Computed values

r2SCAN run on Hf3Ge [I-4] finished: mean E_vac for a set of vacancies = 2.75 eV
r2SCAN run on Ti2Mo2MnAlSi2 [I4/m] finished: mean E_vac for a set of vacancies = 2.34 eV
r2SCAN run on SnSr [Cmcm] finished: mean E_vac for a set of vacancies = 1.19 eV
PBEsol run on Nb2Ni3Si Laves phase finished: mean E_vac for a set of vacancies = 1.96 eV
r2SCAN run on AlMn6Si [P4/mmm] finished: mean E_vac for a set of vacancies = 1.68 eV
PBEsol run on NbPd3 [P63/mmc] finished: mean E_vac for a set of vacancies = 1.85 eV
r2SCAN run on TiMoAl2Si2 [Amm2] finished: mean E_vac for a set of vacancies = 1.48 eV
r2SCAN run on Hf2Zr3Ge5 [Pnma] finished: mean E_vac for a set of vacancies = 1.83 eV
r2SCAN run on ordered Ta1.5Nb0.5Ni [Cmmm] finished: mean E_vac for a set of vacancies = 2.78 eV
r2SCAN run on GeSbSm2 [Cmcm] finished: mean E_vac for a set of vacancies = 1.82 eV
r2SCAN run on Fe2Mn8V9 [R3] finished: mean E_vac for a set of vacancies = 2.32 eV
r2SCAN run on Co4Ge6Mn [I-42m] finished: mean E_vac for a set of vacancies = 1.01 eV
r2SCAN run on MgCu2-type Al2La finished: mean E_vac for a set of vacancies = 1.43 eV
r2SCAN run on CuAu-I-type IrMn finished: mean E_vac for a set of vacancies = 2.50 eV
r2SCAN run on CrB-type CaSi [Cmcm] finished: mean E_vac for a set of vacancies = 1.43 eV
r2SCAN run on Ge2Pt [Pnnm] finished: mean E_vac for a set of vacancies = 1.68 eV